First-principles data

gas-phase dissociation SiMe2(NHSiMe3)⁻ → SiMe2⁻ + NHSiMe3
functional: ωB97M-V//ωB97X-D3(BJ)
remark: not checked against measurements
dissociation energy at 0 K: 4.36 eV

gas-phase dissociation AlMe2(OAc)⁺ → AlMe(OAc) + CH3⁺
functional: ωB97M-V//ωB97X-D3(BJ)
remark: not checked against measurements
dissociation energy at 0 K: 4.71 eV